First-principles data

Formula & Case & Method & Remark & Result \\
\hline
a-Al₂O₃ (7.2 OH/nm²) & MoO2Cl2 adsorbed on a full inhibitor layer of CF3COOH (bound by CF3COOH + OH* → C2O2F3* + H2O; 3.6 per nm²), less one molecule per cell,, 1.11 nm² supercell & ωB97M-V//r2SCAN+rVV10 & not checked against measurements; one patch of a glass that a learned potential made; the slab has a lower form & non-dissociative adsorption energy (negative if bound) -1.13 eV \\
α-quartz SiO2(0001) with 9.7 F per nm² & recoil ejection of F from the surface, kick along the outward normal to the F atom, which has 1 F-Si bond to the surface and is outermost, 1.44 nm² cell at 0 K & r2SCAN molecular dynamics & not checked against measurements & minimum recoil kinetic energy needed to escape the surface 8.48 eV; Eth(recoil)/E_removal(frozen atoms) 1.21 \\
CO₂* → CO* + O* on Ir(111) precovered with 9.7 O/nm² & surface cell area 1.03 nm² & r2SCAN+rVV10//rev-vdW-DF2 & the same calculation in rev-vdW-DF2 missed its lab check on clean surfaces' barriers; the layer rearranges into a higher form than its reference, and a lower one may exist; the search may have missed a lower arrangement of the layer & intrinsic activation energy of the surface step, from the adsorbed reactant 1.77 eV; reverse activation energy relative to the separately adsorbed products 0.98 eV; transition-state energy relative to the gas-phase reactant 1.47 eV; transition-state destabilisation relative to the clean surface, both energies referenced to the gas (positive = less stable) 1.31 eV \\
a-HfO₂ (6.7 OH/nm²) & (cyclopentadienyl)tris(dimethylamido)hafnium adsorbed on a full inhibitor layer of 3-hexyne (bound by hexyne + H* → C6H11*; 2.5 per nm²), 1.19 nm² supercell & transition-state theory on optB88-vdW//r2SCAN+rVV10 & not checked against measurements; one patch of a glass that a learned potential made; with estimated vibrations & Arrhenius activation energy of molecular desorption at 250 °C 0.90 eV; common logarithm of k_des in s⁻¹ for the molecularly adsorbed species leaving intact at 150 °C 8.3; common logarithm of k_des in s⁻¹ for the molecularly adsorbed species leaving intact at 250 °C 10.4; common logarithm of k_des in s⁻¹ for the molecularly adsorbed species leaving intact at 350 °C 11.8 \\
Ge-I & Sb–vacancy pair (E center) (V_Ge–Sb_Ge), net magnetization 1 μB (q = 0), 2 μB (q = -1) & DD-r2SCAN & the spin is unsure; depends on the cell's size & E(0/−1) - E_VBM 0.16 eV; E_CBM - E(0/−1) 0.54 eV \\
Cu(111) (clean) vs. a-Al₂O₃ (7.2 OH nm⁻²) & initial uptake of HfCl4 after the inhibitor 3-hexyne (100 Pa; a full layer wherever it stays), 10 Pa precursor partial pressure & transition-state theory on optB88-vdW//r2SCAN+rVV10 (no better than guessing on published processes) & r2SCAN+rVV10 missed its lab check on sticking probabilities; first steps on ideal surfaces, not a film's selectivity; one patch of a glass that a learned potential made; the limits are for a further step that takes 1 s or no time; the slab has a lower form; this approach missed its lab check on selectivity; uptake on Al2O3 may be too high; uptake on Cu(111) is rough & log10 uptake-rate ratio, Cu(111) over Al₂O₃, at 150 °C (lower bound) -8.1; log10 uptake-rate ratio, Cu(111) over Al₂O₃, at 250 °C (lower bound) -9.6; log10 uptake-rate ratio, Cu(111) over Al₂O₃, at 350 °C (lower bound) -10.6; maximum log10 ratio of uptake rates, Cu(111) over Al₂O₃, at 150 °C (upper bound) 0.0; maximum log10 ratio of uptake rates, Cu(111) over Al₂O₃, at 250 °C (upper bound) 0.0; maximum log10 ratio of uptake rates, Cu(111) over Al₂O₃, at 350 °C (upper bound) 0.0 \\
bare Co(0001) & C atom (in C6H5S; bonded to H and 2 C, and to Co of the surface; C-C 1.43 to 1.44 Å, C-surface Co 2.04 Å; one of 2 alike) of reacted PhSH (split into C6H5S (on Co) and H (on Co)), coverage 1.19 per nm² & r2SCAN ΔSCF on r2SCAN+rVV10 geometries & not checked against measurements; other products may be lower & core-level C 1s binding-energy shift (relative to C bonded to H and 2 C in gaseous PhSH, 1.39 and 1.39 Å from its heavy neighbours, after adding the adsorbate-free surface's work function) -1.05 eV; initial-state part of the C 1s shift (relative to C bonded to H and 2 C in gaseous PhSH, 1.39 and 1.39 Å from its heavy neighbours, after adding the adsorbate-free surface's work function) 1.82 eV; final-state (screening) part of the C 1s shift (relative to C bonded to H and 2 C in gaseous PhSH, 1.39 and 1.39 Å from its heavy neighbours, after adding the adsorbate-free surface's work function) -2.87 eV \\
an O vacancy near the interface of monoclinic HfO2(001) on amorphous SiO2 & 1.9 Å into the amorphous SiO2 from interface 2, at a site bonded to 2 Si & HSE06 & one site in one model; a metastable level; this method missed its lab check & trap energy above the monoclinic HfO₂ valence band, +1/0 transition 1.05 eV; (+1/0) charge transition level below the CBM of monoclinic HfO₂ 4.64 eV; +1/0 CTL referenced to the VBM of amorphous SiO₂ 1.65 eV; trap level (+1/0) below EC of a-SiO₂ 5.82 eV \\